Computed values

sulvanite-type Cu₃TaSe₄ by r2SCAN+rVV10 => density 6.45 g cm⁻³, ΔE vs. competing phases -67 meV per atom, cohesive energy per atom 4.51 eV/atom